Calculated properties

According to MACE-MPA-0 (machine-learned potential), the (001) surface plane of lead(IV) oxide (PbO2) in Pnnm, #58 (slab thickness = 8.5 Å) (remark: doubtful) has a specific surface energy of 1.22 J/m^2.